| Crystal | Symmetry | Functional | Remark | E_form [eV atom⁻¹] |
|---|---|---|---|---|
| Cd4S2SeTe | P3m1 | r²SCAN | - | -0.71 |
| Li6PO5I | F-43m, no. 216 | SevenNet-0+D3(BJ) (machine-learned potential) | - | -2.21 |
| Rb2Mg2H4ClF | I4/mmm | r²SCAN | - | -1.11 |
| Hg4BeSeTe4 | R3m | PBEsol | - | -0.14 |
| Cu6GaGe | P-6m2, no. 187 | PBEsol | - | -0.07 |
| SrLaAgSe3 | Cmcm | r²SCAN | - | -1.80 |
| B7NP6 | I-4m2, no. 119 | LDA | doubtful: it includes the strain energy of another functional's geometry | -0.40 |
| Cd5Mg3Se4Te4 | R3m, no. 160 | PBEsol | - | -0.66 |